Calculated properties

With LDA, we obtain for CuKF6 (R-3) an elastic stiffness constant C11 of 73.30 GPa, an elastic stiffness constant C12 of 43.97 GPa, an elastic stiffness constant C13 of 24.87 GPa, an elastic stiffness constant C33 of 91.12 GPa and an elastic stiffness constant C44 of 3.41 GPa.
With r²SCAN, we obtain for RuCo5MoTa (P4/mmm) a calculated density of 11.68 g/cm^3, a nearest-neighbor distance averaged over all atoms of 2.511 angstrom, an a of 3.624 angstrom, a unit-cell edge length c of 7.279 angstrom and a ⟨d⟩ from the Ru site to its 12 NNs of 2.618 angstrom.
Calculations on SnCu2Sr2Se5 (C2/m) with r²SCAN yield a calculated density of 5.681 g/cm^3, a nearest-neighbor distance averaged over all atoms of 2.644 angstrom, an a of 13.11 angstrom, a lattice parameter b of 4.083 angstrom, a unit-cell edge length c of 10.06 angstrom and a lattice angle β of the conventional cell of 117.7 degrees.
With MS2, we obtain for Mg4KAs3 (R-3m) a hole effective mass (harmonic mean over directions) of 0.363 mₑ.
With DD-PBE0, we obtain for C22H18O2 (P-1) (under an applied pressure of 4 GPa) a theoretical electronic band gap of 3.9 eV.
Calculations on C8H12Cl4N4O2V2 (P-1) (under an applied pressure of 0.5 GPa) with optB88-vdW+U yield a net magnetic moment μ of 0.1 μ_B/atom.
With r²SCAN, we obtain for Co2MgCa2 (Immm) (remark: doubtful: it relaxed to a cell whose proportions differ from the given one's by over 8%) a net magnetic moment μ of 0.5 μ_B/atom.
With MVS, we obtain for GaBN2 (P3m1) ((0001) plane strained biaxially by +2%, remaining dimensions unchanged) an electron effective mass m* of 0.33 mₑ.